Calculated properties

Crystal & Space group & Case & Theory & Computed electronic band gap [eV] \\
\hline
Pb5Ge4Si7 & Pm & on the lattice of Sn5Ge4Si7 & HSE06 hybrid DFT & 0.00 \\
tetragonal HfZrAg intermetallic & P4/mmm & - & DFT-LDA & 0.00 \\
Sn2MgO3 & Pmn21 & +2% biaxial strain in the (001) plane, other dimensions held & r2SCANh & 2.34 \\
La6O6SeS2 & P-31m & - & r2SCAN50 & 6.37 \\